DFT results

| crystal | symmetry | system | theory | surface energy γ [J/m2] |
|---|---|---|---|---|
| cubic Fe₂CoIr(1 1 1) slab | Fm3̄m | - | r²SCAN | 2.6 |
| NaBi2NbO6 | Pa-3 | (210) surface | r2SCAN+U | 0.7 |
| cubic Cu₃Ga₃Al₄(2 1 1) slab | Im3̄m | - | r²SCAN | 0.8 |
| KBeBAs2 | I-4m2 | (103) surface | r2SCAN+rVV10 | 0.3 |
| tetragonal In₄Ga₃Al(3 1 0) slab | I4/mmm | - | r2SCAN+rVV10 | 0.5 |
| rhombohedral Hf₂Te₃(0001) slab | R3̄ | - | r2SCAN+rVV10 | 0.8 |
| rhombohedral Zr₇NbMo(112̄0) slab | R3 | - | r²SCAN | 1.8 |
| orthorhombic Fe₈OsBe₆Si₉(0 1 0) slab | Cmmm | spin-restricted | r²SCAN | 2.0 |
| monoclinic TlGeTe₂(1 2 0) slab | P2₁/c | - | r2SCAN+rVV10 | 0.3 |
| rhombohedral LiMgTi₂TaC₂O₃(0001) slab | R3m | - | r²SCAN | 0.8 |
| rhombohedral Rb₂Na₂Sn₂Sb₂BrCl(112̄0) slab | R3m | - | r²SCAN | 0.4 |
| tetragonal ScTi₂Ru₃(0 0 1) slab | P4/mmm | - | GGA-PBEsol | 2.5 |